According to DFT-PBEsol, Pd4Mn5PtNi4 (Amm2) (remark: not the ground state) has a total magnetic moment per atom of 1.63 Bohr magnetons per atom. At the vdW-DF2 level, Hf2ZrTiS8 (No. 6) (remark: doubtful) shows an electron effective mass of 0.77 m₀. According to rMS-RPBEl, the (11-20) surface of ScIn3GaN5 (R3m) (5.2 Å film) (remark: doubtful: it includes the strain energy of another functional's geometry) has an E_surf of 1.30 J m⁻². At the PET-OMat-S (machine-learned potential) level, V4O2H7F (P1) shows a V/N of 10.6 Å³/atom. According to DFT-PBEsol, the (100) facet of FeNi6 (No. 139) (slab thickness = 6.1 Å) has an E_surf of 2.75 J m⁻². At the DFT-PBEsol level, Ti substituting for V in VMnIrNi (Pmmm) (1 in 8) (remark: doubtful) shows a unit-cell edge length a of 3.589 Å, a b of 3.666 Å, a cell length c of 3.673 Å, a mean dopant–neighbour distance over the 12 closest atoms of 2.607 Å and a lattice volume change on a per-atom basis of 0.632 %. According to r2SCAN+SOC, the (11-20) facet of La3Te2S (No. 164) (slab thickness = 8.6 Å) has a vacuum work function of 2.62 eV. According to DFT-PBEsol, the F_i^0 defect in CsHPtF6 (No. 5) (36-atom simulation cell) has a net spin magnetisation per cell of 1 μ_B and a highest spin moment of any atom of 0.213 μ_B. According to rMS-RPBEl, the As_Si defect in Cu5Si2S7 (No. 1) (1/4 substitution) has a DOS within ~0.4 eV of EF of 0.389 states/eV per atom. According to DFT (r2SCAN), a neutral In vacancy (site 3 of 4) in In4Ga2PAs5 (Pmm2) (24-atom cell) has a calculated maximum gap around the Fermi energy of 0.402 eV and a calculated electronic gap between occupied and empty levels of 0.000 eV. At the DFT (r2SCAN) level, La4PtSeTeS (No. 74) shows a DOS within ~0.4 eV of EF of 0.680 states/eV per atom and an enthalpy of mixing ΔH_mix from the Imma end members La4PtSeS2 and La4PtSeTe2 of 70.65 meV per atom. At the DFT-PBEsol level, the (11-20) facet of HfZrSbAs (No. 164) (slab thickness = 5.8 Å) shows an E_surf of 1.60 J m⁻². According to rVV10, the Bi_Sn defect (site 1 of 2) in TiSn3S8 (No. 12) (1/6 substitution) (remark: doubtful: it relaxed to a cell whose proportions differ from the given one's by over 8%) has a DOS within ~0.4 eV of EF of 0.270 states/eV per atom. At the DFT (LDA) level, AlGaPAs (No. 119) (remark: doubtful: the cell and its end members may not have kept one structure) shows an enthalpy of mixing ΔH_mix from the P4/mmm end members Al2PAs and Ga2PAs of 9.237 meV per atom. According to DFT (LDA), the Va_Mg^0 defect (site 2 of 5) in Mg13Co (No. 12) (28-atom simulation cell) has a DOS within ~0.4 eV of EF of 0.446 states/eV per atom. At the DFT-PBEsol level, Se substituting for Te in Sn4Sb3Te (Cmmm) (1 in 4) shows a substitution energy of -0.21 eV.